Calculations on trigonal LaThTaO6 (lanthanum thorium tantalum oxide) (P321) with r2SCAN yield a net spin moment of 0.00 μB/atom.
Calculations on trigonal SrPb2F6 (strontium lead fluoride) (P-3m1) with HSE06 yield a calculated band gap of 6.04 eV.
Calculations on SbBr3 (Pnma) with r2SCAN+rVV10 yield a net spin moment of 0.00 μB/atom.
Calculations on monoclinic barium chlorite (C2/m) with r2SCAN yield a ρ of 3.72 g/cc, a decomposition energy ΔEd (compound minus competing phases) of 375 meV atom⁻¹ and a crystal binding energy relative to isolated atoms of 3.19 eV per atom.
Calculations on cubic intermetallic TaZn2 (Fd-3m) with r2SCAN yield a formation energy per atom of -0.16 eV per atom.
With r2SCAN, of the electrons alone, at long wavelengths, we obtain for rhombohedral TlLuS2 (thallium lutetium sulfide) (R-3m) a RI of 2.593 and a birefringence of 0.134.
With r2SCAN, we obtain for cubic intermetallic Au2MnAl (Fm-3m) a cell volume per atom of 16.1 Å³/atom.
With GW (G0W0@r2SCAN), we obtain for orthorhombic lanthanum tantalate (Cmc21) (start: r²SCAN) a calculated band gap of 5.36 eV.
With r2SCAN, we obtain for tetragonal SrIr2Si2 (strontium iridium silicide) (I4/mmm) a ρ of 9.83 g/cc, a crystal binding energy relative to isolated atoms of 6.03 eV per atom and an electronic density of states at the Fermi level N(EF) of 0.24 per eV per atom.
With r2SCAN, harmonic, we obtain for wurtzite InN (P63mc) a first phonon bandgap edge ratio f_upper/f_lower from r2SCAN (1 when no gap exists) of 1.91, an upper limit of the r2SCAN phonon spectrum of 598 cm⁻¹ and a softest optical mode frequency at the Γ point (r2SCAN, negative for an unstable mode) of 87 cm⁻¹.
With r2SCAN, we obtain for monoclinic boron sulfide (Cm) a formation energy per atom of -0.50 eV per atom. Measurements on B2S3 (phase not stated) find a formation enthalpy of -240.6 kJ/mol (298 K).
With r2SCAN, we obtain for hexagonal intermetallic Y2Tc3Ru (P63/mmc) a formation energy per atom of -0.24 eV per atom.